First-principles data

YbZnSn, film, in (11-20) orientation,, ca. 9 Å thick, outermost tin exchanged for lead by PBEsol => mean NN distance 2.816 Å, thickness d from the bottommost to the topmost atom 7.498 Å, nearest-neighbour separation between a substitutional atom and the host film 2.780 Å
trigonal Hf3Zr3RhSb2 (#157), Sc at the Hf position, site fraction 1/9 by PBEsol => substitution energy -0.06 eV
monoclinic Mg2Pd4Sn3 (#12) by r2SCAN => average volume per atom 18.4 Å³/atom
cubic Mg7In (#225), neutral In monovacancy, 64 atoms/cell by r2SCAN+D3(BJ)-ATM (remark: doubtful) => density of states within about 0.4 eV of the Fermi energy 0.370 states/eV per atom
C11b Cr2Al, Rh at the Cr position, site fraction 1/18 by MACE-MPA-0 (machine-learned potential) => substitution energy -0.86 eV
BaLaNO (R3m), neutral Li interstitial, 28-atom cell by HSE06 => theoretical widest gap in the density of states around EF 1.800 eV, theoretical energy of the lowest unoccupied state relative to the highest occupied state 0.000 eV
Cd7ZnSeTe7 (R3m), neutral Te vacancy (site 6 of 7), 48-atom cell, from the pure elements by HSE06 (remark: doubtful: it includes the strain energy of another functional's geometry) => formation energy 2.81 eV
orthorhombic Sr2AgGa (010) (#38), film 4.5 angstroms in thickness by HISS => work function Φ 2.27 eV
hexagonal ordered Mn5Ge1.5Si1.5 (#189) by HISS => density of states within about 0.4 eV of the Fermi energy 0.315 states/eV per atom, spin polarisation of the electronic states near the Fermi level -39.19 %, largest local magnetic moment (spin contribution) 3.866 Bohr magnetons
hexagonal YPt2Ga (11-20) (#194), film 10.8 angstroms in thickness by r2SCAN-L => work function Φ 3.87 eV
rhombohedral lithium niobite (11-20) (#160), film 10.1 angstroms in thickness by TASK => electron affinity (EA) 1.61 eV
rhombohedral Zn4Cu3Ag (#166) by SevenNet-0 (machine-learned potential) => E_form -0.04 eV per atom
monoclinic Pd2Au3Cu (#12) by PBEsol => density of states within about 0.4 eV of the Fermi energy 0.462 states/eV per atom
orthorhombic Ti3MoIr2 (#65) by PBEsol => average volume per atom 14.7 Å³/atom
rhombohedral LaAuCu2 (11-20) (#160), film 6.4 angstroms in thickness by r2SCAN+rVV10 => work function Φ 3.50 eV
TiNbPd2Si2 (Pmn21), As substituting for Si (next to 2 Nb, 4 Pd and 3 Ti), 12.5% As by PBEsol (remark: doubtful: the average over energy may be far from the value at the Fermi level itself, and can even change the other way) => density of states within about 0.4 eV of the Fermi energy 0.583 states/eV per atom
hexagonal Ca3PdIn3Ge2 (#189) by r2SCAN => density of states within about 0.2 eV of the Fermi energy 0.246 states/eV per atom
SrCu2O3 (Pmmn) by vdW-DF2 => reflectance at 589 nm 17.07 %, index of refraction n for 589 nm light 1.762, absorption index k at 589 nm 0.933, index of refraction n for 193 nm light 1.475, absorption index k at 193 nm 0.947
orthorhombic SrGaBi (#62) by PBEsol => B0 33 GPa
orthorhombic BaSr5TiO8 (#71), far configuration by r2SCAN => binding energy Eb of the defect pair (negative for attraction) -0.060 eV
Ba2FeNbO6 (Fm-3m) by r2SCAN (remark: not the ground state) => average volume per atom 13.4 Å³/atom
tetragonal ErRuAuSn (#119) by HSE12s (remark: doubtful: the cell and its end members may not have kept one structure) => E_mix (ref. ErAu2Sn and ErRu2Sn, both Fm-3m) 218.9 meV per atom
AlSnS2 (R-3m), neutral Al-on-Sn antisite, 28-atom cell, from the pure elements by HSE06 (remark: doubtful: it includes the strain energy of another functional's geometry) => formation energy 0.06 eV
rhombohedral HfNb2Fe9 (#166) by PBEsol => lattice constant a 4.715 Å, lattice constant c 23.02 Å